Task: estimate the RPBE on rescaled rev-vdW-DF2 geometries result for F diffusion toward the surface at the Si-terminated (021) face of C49-phase TiSi₂ (axes a < c < b, the most weakly bound atom of an adsorbed layer of 9.8 F atoms/nm² (8 per cell), with the others left on the surface, from its most stable site 2.37 to 4.73 Å deep to that up to 2.37 Å deep) (remark: not checked against measurements; the real surface would probably be partly covered by its own adatoms; a lower minimum on the inner side makes the barrier from there higher; the saddle leads to a state with a displaced host atom; not the effective barrier, as the route passes a lower minimum that would trap the atom).
Answer: saddle-point energy relative to the initial site, ZPE not included -0.01 eV

Q: What does RPBE on rescaled rev-vdW-DF2 geometries give for outward hopping of Si at the Al termination of Al₃Ti(110) (1.4 at./nm² of Si, subsurface-to-surface migration between the most stable sites, starting depth up to 2.15 Å) (remark: not checked against measurements; metastable, as a structure with a displaced host atom lies over 1 eV lower; the saddle leads to a state with a displaced host atom; not the effective barrier, as the route passes a lower minimum that would trap the atom)?
A: The saddle-point energy relative to the initial site, ZPE not included is 0.15 eV.

Q: What does r2SCAN+rVV10 on rescaled rev-vdW-DF2 geometries give for outward hopping of atomic carbon at Si-terminated tetragonal WSi₂(112) (C areal density 1.2 nm⁻², from the energetically preferred site 2.15–4.3 Å below the surface to that in the top 2.15 Å) (remark: not checked against measurements; a host atom moved far off its site; the saddle leads to a state with a displaced host atom; not the effective barrier, as the route passes a lower minimum that would trap the atom)?
A: The saddle-point energy relative to the initial site, ZPE not included is 0.35 eV.

Q: What does r2SCAN+rVV10 on rescaled rev-vdW-DF2 geometries give for outward diffusion of S at the Si-terminated ZrSi2(021) surface (axes c < a < b, 1.6 S atoms/nm², from its most stable site 2.58 to 5.16 Å deep to that up to 2.58 Å deep) (remark: not checked against measurements; metastable, as a structure with a displaced host atom lies over 1 eV lower; a lower route may have been missed; the saddle leads to a state with a displaced host atom; not the effective barrier, as the route passes a lower minimum that would trap the atom)?
A: The saddle-point energy relative to the initial site, ZPE not included is 0.14 eV.